First-principles data

| compound | space group | system | functional | remark | result | experiment |
|---|---|---|---|---|---|---|
| TlI | Fm-3m | (001) surface, 7.1 Å film | revPBE | - | ionisation energy 5.45 eV | TlI (Cmcm): ionisation energy = 5.6 eV (photoelectric emission) |
| sodium aluminum silicide NaAlSi | - | (100) film, about 8 Å thick, with thallium in place of the outermost aluminum | PBE+D3(BJ) | doubtful | density of electronic states g(E) within roughly 0.2 eV on either side of the Fermi level 0.365 states/eV per atom | - |
| orthorhombic Ti-W-Al-Sn compound TiWAl3Sn | Fdd2 | - | DFT-PBEsol | - | density of electronic states g(E) within roughly 0.4 eV on either side of the Fermi level 0.619 states/eV per atom | - |
| MgO (magnesium monoxide) | - | (001) surface plane, 12.8 Å thick | rigid-ion Morse (force field) | - | E_surf 1.11 J/m^2 | surface energy = 1.2 J/m² ((001) face, extrapolated to 0 K) |